r2SCAN+rVV10 predicts that C13H8BrNOS [P21] has a valence-band separation E_v1 − E_v2 of 0.00 eV.
DFT (r2SCAN) gives Ca3MoO6 [C2/m] a valence-band separation E_v1 − E_v2 of 0.00 eV.
r2SCAN+rVV10 gives BiMg2Rb2Sb [P4mm] a valence-band separation E_v1 − E_v2 of 0.00 eV.
r2SCAN+rVV10 predicts that C3H8ClNO2 [P212121] has a valence-band separation E_v1 − E_v2 of 0.00 eV.
DFT (r2SCAN) gives RbRh(SO4)2 [C2/m] a valence-band separation E_v1 − E_v2 of 0.22 eV.
r2SCAN+rVV10 gives Ba2GeSb4S10 [P42/mbc] a valence-band separation E_v1 − E_v2 of 0.20 eV.
DFT (r2SCAN) gives zircon-type O4ScV [I41/amd] a valence-band separation E_v1 − E_v2 of 0.16 eV.
DFT (r2SCAN) predicts that Li4Se8Tm3Y [R-3m] has a valence-band separation E_v1 − E_v2 of 0.00 eV.
DFT (r2SCAN) gives Rb3HoEr2O6 [C2/m] a valence-band separation E_v1 − E_v2 of 0.00 eV.
DFT (r2SCAN) predicts that HfLa2O6Sr [R3] has a valence-band separation E_v1 − E_v2 of 0.05 eV.
DFT (r2SCAN) predicts that LaN4Rb2Re [I-4] has a valence-band separation E_v1 − E_v2 of 0.00 eV.
r2SCAN+rVV10 predicts that Ba2(C2HO4)2(C2O4)·2H2O [P21/c] has a valence-band separation E_v1 − E_v2 of 0.00 eV.
r2SCAN+rVV10 gives B2O16PdS4 [P-1] a valence-band separation E_v1 − E_v2 of 0.57 eV.
r2SCAN+rVV10 gives AgBr6LaLi2 [R3] a valence-band separation E_v1 − E_v2 of 0.02 eV.
r2SCAN+rVV10 predicts that AgBiCl6Fr2 [Fm-3m] has a valence-band separation E_v1 − E_v2 of 0.64 eV.
r2SCAN+rVV10 gives C14H16O3 [P21/m] a valence-band separation E_v1 − E_v2 of 0.15 eV.
DFT (r2SCAN) gives H13LiMg4Ru2 [P63/mmc] a valence-band separation E_v1 − E_v2 of 0.00 eV.
r2SCAN+rVV10 predicts that C12H12Na2O14Rb2 [P-1] has a valence-band separation E_v1 − E_v2 of 0.03 eV.
r2SCAN+rVV10 gives AsGa3Se3 [Cm] a valence-band separation E_v1 − E_v2 of 0.77 eV.
r2SCAN+rVV10 gives C18H28Br2 [P-1] a valence-band separation E_v1 − E_v2 of 0.48 eV.
r2SCAN+rVV10 gives Ca4TeSe3 [P2/c] a valence-band separation E_v1 − E_v2 of 0.00 eV.
DFT (r2SCAN) predicts that Ba5N5Ta [Pbcm] has a valence-band separation E_v1 − E_v2 of 0.00 eV.
r2SCAN+rVV10 predicts that AtSbTe [C2/m] has a valence-band separation E_v1 − E_v2 of 0.03 eV.
DFT (r2SCAN) predicts that marcasite-type FeSe2 [Pnnm] has a valence-band separation E_v1 − E_v2 of 0.21 eV.
r2SCAN+rVV10 gives Cs2ThBr4Cl2 [C2/m] a valence-band separation E_v1 − E_v2 of 0.09 eV.
r2SCAN+rVV10 gives NaBa3NbS6 [R-3c] a valence-band separation E_v1 − E_v2 of 0.00 eV.
r2SCAN+rVV10 gives Br3FRb4 [P2/c] a valence-band separation E_v1 − E_v2 of 0.02 eV.
DFT (r2SCAN) gives LiMgPS4 [I-4] a valence-band separation E_v1 − E_v2 of 0.22 eV.
DFT (r2SCAN) predicts that BaSr2WO6 [P21/c] has a valence-band separation E_v1 − E_v2 of 0.00 eV.
r2SCAN+rVV10 predicts that RbYSe4 [P4/nbm] has a valence-band separation E_v1 − E_v2 of 0.72 eV.
r2SCAN+rVV10 gives AsSbSr2Zn [P21/m] a valence-band separation E_v1 − E_v2 of 0.50 eV.
DFT (r2SCAN) predicts that CsCu3Dy2S5 [Cmcm] has a valence-band separation E_v1 − E_v2 of 0.04 eV.